- RaNbO2N (P4/mmm), (2 1 1) slab: r²SCAN+rVV10 (remark: perhaps lowered by a distortion) surface energy γ 1.02 J m-2
- La3Ge5 (Fdd2), (010) surface: DFT-r2SCAN surface energy γ 0.87 J m-2
- La5Pb2Sn2 (Cmce), (1 0 0) slab: r²SCAN+rVV10 surface energy γ 0.94 J m-2
- InAl2N3 (Cmc21), (0 1 0) slab: DFT (LDA) surface energy γ 2.11 J m-2